First-principles data

crystal & case & method & remark & result \\
\hline
isolated neutral Mo–Ag diatomic system & lowest electronic state found, classical scattering by the repulsive part of the potential, by centre-of-mass energy & scalar-relativistic CCSD(T) & not checked against measurements; less sure, as one determinant describes the pair poorly & diffusion cross-section Q⁽¹⁾ at E = 100 eV 4.87 Å²; diffusion cross-section Q⁽¹⁾ at E = 300 eV 3.12 Å²; diffusion cross-section Q⁽¹⁾ at E = 1000 eV 1.81 Å²; diffusion cross-section Q⁽¹⁾ at E = 3000 eV 0.983 Å² \\
an isolated pair of neutral Zn and Ag atoms & lowest electronic state found, classical scattering by the repulsive part of the potential, by centre-of-mass energy & scalar-relativistic r2SCAN & not checked against measurements & diffusion cross-section Q⁽¹⁾ at E = 100 eV 4.36 Å²; diffusion cross-section Q⁽¹⁾ at E = 300 eV 2.75 Å²; diffusion cross-section Q⁽¹⁾ at E = 1000 eV 1.48 Å²; diffusion cross-section Q⁽¹⁾ at E = 3000 eV 0.800 Å² \\
an isolated pair of neutral P and Sb atoms & lowest electronic state found, classical scattering by the repulsive part of the potential, by centre-of-mass energy & scalar-relativistic MP2 & not checked against measurements & diffusion cross-section Q⁽¹⁾ at E = 100 eV 4.16 Å²; diffusion cross-section Q⁽¹⁾ at E = 300 eV 2.47 Å²; diffusion cross-section Q⁽¹⁾ at E = 1000 eV 1.29 Å² \\
isolated neutral Al–As diatomic system & lowest electronic state found, classical scattering by the repulsive part of the potential, by centre-of-mass energy & scalar-relativistic LDA & not checked against measurements & diffusion cross-section Q⁽¹⁾ at E = 100 eV 3.12 Å²; diffusion cross-section Q⁽¹⁾ at E = 300 eV 1.82 Å²; diffusion cross-section Q⁽¹⁾ at E = 1000 eV 0.921 Å²; diffusion cross-section Q⁽¹⁾ at E = 3000 eV 0.424 Å² \\
isolated neutral Zr–Lu diatomic system & lowest electronic state found, classical scattering by the repulsive part of the potential, by centre-of-mass energy & scalar-relativistic ωB97M-V & not checked against measurements & diffusion cross-section Q⁽¹⁾ at E = 100 eV 4.89 Å²; diffusion cross-section Q⁽¹⁾ at E = 300 eV 3.18 Å²; diffusion cross-section Q⁽¹⁾ at E = 1000 eV 1.83 Å²; diffusion cross-section Q⁽¹⁾ at E = 3000 eV 1.02 Å² \\
isolated neutral Si–Sb diatomic system & lowest electronic state found, classical scattering by the repulsive part of the potential, by centre-of-mass energy & scalar-relativistic Hartree-Fock & not checked against measurements; the basis may hold a barely bound electron too tightly & diffusion cross-section Q⁽¹⁾ at E = 3000 eV 0.593 Å² \\
isolated neutral He–Cr diatomic system & lowest electronic state found, classical scattering by the repulsive part of the potential, by centre-of-mass energy & scalar-relativistic ωB97M-V & not checked against measurements & diffusion cross-section Q⁽¹⁾ at E = 100 eV 1.22 Å²; diffusion cross-section Q⁽¹⁾ at E = 300 eV 0.568 Å²; diffusion cross-section Q⁽¹⁾ at E = 1000 eV 0.219 Å²; diffusion cross-section Q⁽¹⁾ at E = 3000 eV 0.0722 Å² \\
isolated neutral Zr–Zr atom pair & lowest electronic state found, classical scattering by the repulsive part of the potential, by centre-of-mass energy & scalar-relativistic PBE0 & not checked against measurements & diffusion cross-section Q⁽¹⁾ at E = 100 eV 4.72 Å²; diffusion cross-section Q⁽¹⁾ at E = 300 eV 3.07 Å²; diffusion cross-section Q⁽¹⁾ at E = 1000 eV 1.68 Å²; diffusion cross-section Q⁽¹⁾ at E = 3000 eV 0.868 Å² \\
an isolated pair of neutral S and Hg atoms & lowest electronic state found, classical scattering by the repulsive part of the potential, by centre-of-mass energy & scalar-relativistic ωB97M-V & not checked against measurements & diffusion cross-section Q⁽¹⁾ at E = 100 eV 4.21 Å²; diffusion cross-section Q⁽¹⁾ at E = 300 eV 2.64 Å²; diffusion cross-section Q⁽¹⁾ at E = 1000 eV 1.44 Å²; diffusion cross-section Q⁽¹⁾ at E = 3000 eV 0.733 Å² \\
isolated neutral Na–Tl diatomic system & lowest electronic state found, classical scattering by the repulsive part of the potential, by centre-of-mass energy & scalar-relativistic Hartree-Fock & not checked against measurements & diffusion cross-section Q⁽¹⁾ at E = 100 eV 3.97 Å²; diffusion cross-section Q⁽¹⁾ at E = 300 eV 2.38 Å²; diffusion cross-section Q⁽¹⁾ at E = 1000 eV 1.21 Å²; diffusion cross-section Q⁽¹⁾ at E = 3000 eV 0.600 Å² \\
an isolated pair of neutral Sn and Cs atoms & lowest electronic state found, classical scattering by the repulsive part of the potential, by centre-of-mass energy & scalar-relativistic CCSD(T) & not checked against measurements & diffusion cross-section Q⁽¹⁾ at E = 100 eV 6.16 Å²; diffusion cross-section Q⁽¹⁾ at E = 300 eV 3.83 Å²; diffusion cross-section Q⁽¹⁾ at E = 1000 eV 2.15 Å²; diffusion cross-section Q⁽¹⁾ at E = 3000 eV 1.14 Å² \\
an isolated pair of neutral Ne and K atoms & lowest electronic state found, classical scattering by the repulsive part of the potential, by centre-of-mass energy & scalar-relativistic CCSD(T) & not checked against measurements & diffusion cross-section Q⁽¹⁾ at E = 100 eV 2.62 Å²; diffusion cross-section Q⁽¹⁾ at E = 300 eV 1.38 Å²; diffusion cross-section Q⁽¹⁾ at E = 1000 eV 0.643 Å²; diffusion cross-section Q⁽¹⁾ at E = 3000 eV 0.257 Å² \\